DFT results

DFT-r2SCAN predicts that HgCd$_3$Se$_2$Te$_2$ in R3m, No. 160 (biaxial ε$_∥$ = -3%, (10$\bar{1}$0) plane) has an E(ε) − E(0) of 12.33 meV/atom and a mean biaxial stress (tension positive) of -1.955 GPa.